First-principles data

Within ωB97M-V//ωB97X-D3(BJ), the gas-phase EI fragmentation pathway RuO₂F + e⁻ → RuOF + O⁺ + 2e⁻ (remark: not checked against measurements; a ground state's spin is unsure) is found to have a thermochemical reaction threshold ΔE(0 K) of 18.08 eV.